Simulation summary

Crystal	Space group	Case	Method	Remark	Result
B₂PSb	R3m	+1.5% strain applied along the [0001] axis	CAM-B3LYP	-	calculated energy band gap 4.07 eV
CuHg2ScSe4	I-4	-	HSE06 hybrid DFT	doubtful	hole effective mass mh* harmonically averaged over directions 1.377 m0